Q: What does HSE06 give for a Be atom occupying a Mo lattice site in molybdenite (MoS2) in P63/mmc, No. 194?
A: The minimum Be–S interatomic distance in charge state 0 is 2.02 Å, the off-center distance of the Be dopant, charge state 0 is 0.80 Å, the minimum Be–S interatomic distance in charge state -1 is 2.02 Å, the off-center distance of the Be dopant, charge state -1 is 0.80 Å, the minimum Be–S interatomic distance in charge state -2 is 2.03 Å and the off-center distance of the Be dopant, charge state -2 is 0.74 Å.

Task: estimate the r2SCAN+rVV10 result for a Be atom occupying a W lattice site in 2H-WS2 in P63/mmc, No. 194.
Answer: minimum Be–S interatomic distance in charge state 0 2.03 Å and off-center distance of the Be dopant, charge state 0 0.82 Å